Simulation summary

F₈Fe₃Li₂ [C2/m] by hybrid DFT (HSE06) → volume per atom 12.1 Å^3/atom
Co₄Fe₃Ge [R3̄m], (011̄8) slab by DFT (r2SCAN) → surface energy 2.31 J/m^2